crystal	symmetry	system	method	remark	result	experimental value
O<sub>6</sub>Sc<sub>2</sub>SrZr	R32	-	DFT-PBEsol	-	ρ 4.831 g cm⁻³; mean nearest-neighbour distance 2.043 Å; unit-cell parameter a 5.626 Å; lattice parameter c 13.72 Å; mean distance d<sub>avg</sub> of the 3 nearest atoms from the Sr site 2.377 Å	-
CoMnPdPt	Pmmm	-1.6% uniaxial deformation along [010]	DFT-PBE	-	volume 13.9 Å^3/atom	-
stannite Cu<sub>2</sub>GeHgS<sub>4</sub>	-	-	HSE03	-	theoretical band gap 0.91 eV	Cu2GeHgS4 (high-temperature orthorhombic, Pmn21): band gap 1.6 eV
ordered Ta<sub>0.25</sub>Nb<sub>0.75</sub>N	Pm	-	DFT (LDA)	doubtful: it includes the strain energy of another functional's geometry	heat of formation -1.09 eV per atom	-
ordered Ga<sub>0.5</sub>Al<sub>0.5</sub>N	Pmn2<sub>1</sub>	pressure: 4 GPa	HSE06@PBE	-	theoretical smallest direct gap 4.452 eV	-
ordered InGa<sub>0.5</sub>Al<sub>0.5</sub>O<sub>3</sub>	R3	-	DFT-PBE	-	volume 11.0 Å^3/atom	-
AgCl<sub>2</sub>I<sub>2</sub>Sb	P3m1	-	PBE+D3(BJ)	-	volume 28.8 Å^3/atom	-
MgHg2BeS4	P3m1	-	MACE-MPA-0+D3(BJ) (machine-learned potential)	-	volume 22.0 Å^3/atom	-
ordered Ta<sub>0.5</sub>Nb<sub>0.5</sub>N	P3m1	-	DFT-PBEsol	-	volume 12.8 Å^3/atom	-
Mg4CdZnO6	P2/m	at 4 GPa	DFT (LDA)	doubtful: the cell isn't fully relaxed	theoretical band gap 2.52 eV	-
FeLa<sub>3</sub>O<sub>9</sub>Ti<sub>2</sub>	P4/mmm	-	DFT-HSE06	doubtful	magnetic moment per atom 0.07 Bohr magnetons per atom	-
AlB<sub>2</sub>N<sub>3</sub>	Cmc2<sub>1</sub>	pressure: 8 GPa	optB88-vdW	-	theoretical band gap 4.41 eV	-